Simulation summary

Calculations on W (bcc) sigma-5 (210)[001] symmetric tilt boundary containing Mg (replacing the least crowded tungsten atom, one solute atom for every 0.90 nm²) with r2SCAN meta-GGA (remark: this method missed its lab check) yield a segregation energy from a substitutional site in bulk W (negative if bound) of -0.90 eV.